Crystal & Symmetry & System & Functional & Remark & Result \\
\hline
Ge & - & defect pair of a lattice vacancy and F in an interstitial position, at the measured lattice, charge -1, spin 1, about Cs symmetry, nucleus: Ge with 4 Ge at 2.45 to 2.48 Å, 6.68 Å from the atom with the most spin, mean of 2 alike & DFT-HSE06 & the ground state is unsure; probably depends on the cell's size & net spin on the atom (in its Voronoi cell) 0.024 electrons; net s spin on the atom (in its PAW sphere) 0.004 electrons; net p spin on the atom (in its PAW sphere) 0.009 electrons; net d spin on the atom (in its PAW sphere) 0.001 electrons \\
monoclinic ZrO2 & P21/c & N on O's site next to Ti on Zr's site, charge +2, spin 1/2, on the O site with 3 Zr at a mean 2.09 Å, about C1 symmetry, nucleus: Zr with 7 O at 2.02 to 2.29 Å, 3.07 Å from the atom with the most spin & PBEsol on HSE06 geometries & - & net spin on the atom (in its Voronoi cell) 0.015 electrons \\
3C-SiC & F$\bar{4}$3m & Cr incorporated on the Si sublattice, 3C polytype, charge +1, spin 1/2, about D2d symmetry, nucleus: Si with 4 C at 1.88 to 1.92 Å, 3.09 Å from the atom with the most spin, mean of 4 alike & DD-PBE0 on HSE06 geometries & - & net spin on the atom (in its Voronoi cell) -0.003 electrons \\
monoclinic HfO$_2$ & P2$_1$/c & defect pair of S incorporated on the O sublattice and Si incorporated on the Hf sublattice, charge +1, spin 1/2, on the O site with 4 Hf at a mean 2.20 Å, about C1 symmetry, nucleus: Hf with 6 O at 1.99 to 2.22 Å and 1 S at 2.57 Å, 2.57 Å from the atom with the most spin & r2SCAN on HSE06 geometries & this charge is never the stable one & net spin on the atom (in its Voronoi cell) 0.019 electrons \\
HfZrO4 & Pc & La on Hf's site next to Sc on Hf's site, polar orthorhombic phase, Hf and Zr in alternate (001) planes, charge -1, spin 1/2, about C1 symmetry, nucleus: La with 8 O at 2.30 to 2.94 Å, part of the defect, 2.31 Å from the atom with the most spin & DD-PBE0 on HSE06 geometries & this charge is never the stable one & net spin on the atom (in its Voronoi cell) 0.032 electrons \\
HfSiO4 & I41/amd & B on Si's site next to a vacancy of O, charge +2, spin 1/2, about Cs symmetry, nucleus: Si with 4 O at 1.62 to 1.63 Å, 3.34 Å from the atom with the most spin, mean of 2 alike & PBEsol on HSE06 geometries & - & net spin on the atom (in its Voronoi cell) -0.001 electrons \\
tetragonal rutile SnO$_2$ & - & defect pair of N incorporated on the O sublattice and Zn incorporated on the Sn sublattice, charge -2, spin 1/2, about C2v symmetry, nucleus: Zn with 1 N at 2.06 Å and 5 O at 2.06 to 2.14 Å, part of the defect, 2.06 Å from the atom with the most spin & r2SCAN on HSE06 geometries & - & net spin on the atom (in its Voronoi cell) 0.002 electrons \\
cubic diamond (C) & - & substitutional Au, charge 0, spin 3/2, about Td symmetry, nucleus: C with 3 C at 1.49 Å and 1 Au at 1.91 Å, 1.91 Å from the atom with the most spin, mean of 4 alike & r2SCAN on HSE06 geometries & - & net spin on the atom (in its Voronoi cell) 0.378 electrons \\